Formula, Symmetry, Theory, Density of states within about 0.4 eV of the Fermi level [states/eV per atom]
Cr5B2Ge, I4/mcm, PBEsol, 1.048